{"compound": "Nb2O5", "space_group": "C2, no. 5", "method": "the study of doping limits (r²SCAN, against HSE06's band edges)", "p-type doping limit above the VBM [eV]": 1.91, "E_CBM − E_pin for n-type doping [eV]": -0.55}
{"compound": "Cu4Si5O12", "space_group": "P-421c", "method": "the study of doping limits (r²SCAN, against HSE06's band edges)", "p-type doping limit above the VBM [eV]": -0.74, "E_CBM − E_pin for n-type doping [eV]": 1.83}
{"compound": "Ga12SbAs2P9", "space_group": "Cm, no. 8", "method": "the study of doping limits (r²SCAN+rVV10, against HSE06's band edges)", "p-type doping limit above the VBM [eV]": -1.27, "E_CBM − E_pin for n-type doping [eV]": 0.03}
{"compound": "ordered Cd0.5Zn0.5SnO3", "space_group": "R-3, no. 148", "method": "the study of doping limits (r²SCAN, against HSE06's band edges)", "p-type doping limit above the VBM [eV]": 2.02, "E_CBM − E_pin for n-type doping [eV]": -1.01}
{"compound": "LiAl2SbTe2", "space_group": "Cmc21, no. 36", "method": "the study of doping limits (r²SCAN+rVV10, against HSE06's band edges)", "p-type doping limit above the VBM [eV]": 0.25, "E_CBM − E_pin for n-type doping [eV]": 0.52, "minimum of the electron and hole doping limits [eV]": 0.25}
{"compound": "AgGa5S8", "space_group": "P-42m, no. 111", "method": "the study of doping limits (r²SCAN+rVV10, against HSE06's band edges)", "p-type doping limit above the VBM [eV]": 0.39, "E_CBM − E_pin for n-type doping [eV]": 0.74, "minimum of the electron and hole doping limits [eV]": 0.39}
{"compound": "RbAc4Sb3S2", "space_group": "R3m, no. 160", "method": "the study of doping limits (r²SCAN+rVV10, against HSE06's band edges)", "p-type doping limit above the VBM [eV]": -0.03, "E_CBM − E_pin for n-type doping [eV]": -0.78}
{"compound": "Si30BC28N", "space_group": "P3", "method": "the study of doping limits (r²SCAN, against HSE06's band edges)", "p-type doping limit above the VBM [eV]": 1.98, "E_CBM − E_pin for n-type doping [eV]": 0.82, "minimum of the electron and hole doping limits [eV]": 0.82}